Calculated properties

| Formula | Symmetry | System | Method | Remark | Result |
|---|---|---|---|---|---|
| Sr-Pd compound Sr2Pd3 | Cmce, no. 64 | (110) surface, 7.2 Å slab | DFT (r2SCAN) | - | work function 3.16 eV |
| Y-Zr-Zn compound YZrZn4 | F-43m, no. 216 | neutral zinc vacancy defect (Vac(Zn)), 24 atoms/cell | DFT (r2SCAN) | - | mean outward NN displacement Δr around the defect -0.014 Å; maximum change in position of a host atom 0.097 Å |
| cadmium diarsenide | I4122, no. 98 | cadmium-site molybdenum (Mo(Cd)), 1 out of 16 | r²SCAN+rVV10 | doubtful: it includes the strain energy of another functional's geometry | substitution energy 2.64 eV |
| strontium ruthenium aluminum oxide SrRuAlO6 | P312, no. 149 | (11-20) surface, 5.0 Å slab | PBEsol+DMFT | - | calculated band gap 0.28 eV |
| sodium rhodium fluoride NaRhF6 | Fm-3m, no. 225 | - | hybrid DFT (HSE06) | - | magnetic moment 0.25 μB/atom |
| Co3N | P6322 | Zn substituting for Co, 1 in 18 | HSEsol | - | net spin magnetisation per cell 23 μB; maximum local spin moment 1.664 μB |
| vanadium telluride V2Te3 | C2/m, no. 12 | two-dimensional crystal, thickness 1 layer | HSE06+D3(BJ) | doubtful: it includes the strain energy of another functional's geometry | formation energy -0.20 eV/atom |
| Ca-Ag compound CaAg2 | Imma, no. 74 | calcium-site zirconium (Zr(Ca)), 1 out of 8 | hybrid DFT (HSE06) | doubtful | substitution energy 1.94 eV |